monoclinic WV₃Se₈ (tungsten vanadium selenide) [#8], 2D sheet, 2 layers
functional: r²SCAN+rVV10
work function: 5.64 eV

Hf2Ti3CN4 [I4mm], (110) surface, 8.7 Å film
functional: DFT (PBEsol)
work function: 2.75 eV